Simulation summary

We ran DD-PBE0 on HSE06 geometries on an interstitial Rh atom in m-hafnium oxide (charge +2, spin 1/2, about Ci symmetry, nucleus: Hf with 7 O at 2.04 to 2.25 Å and 1 Rh at 2.57 Å, 2.57 Å from the atom with the most spin, mean of 2 alike) (remark: hardly checked against measurements for such a metal; the isotropic part lacks core polarization) and found that its isotropic hyperfine coupling constant of ¹⁷⁷Hf is -2.62 MHz and its ¹⁷⁷Hf anisotropic hyperfine parameter b (A∥ = a + 2b) is 0.49 MHz.
We ran PBEsol on HSE06 geometries on W on Hf's site in HfZrO4 (space group Pc) (polar orthorhombic phase, Hf and Zr in alternate (001) planes, charge 0, spin 1, about C1 symmetry, nucleus: Hf with 7 O at 2.05 to 2.25 Å, 3.53 Å from the atom with the most spin) (remark: hardly checked against measurements for such a metal; the isotropic part lacks core polarization) and found that its isotropic hyperfine coupling constant of ¹⁷⁷Hf is 5.68 MHz and its ¹⁷⁷Hf anisotropic hyperfine parameter b (A∥ = a + 2b) is 0.39 MHz.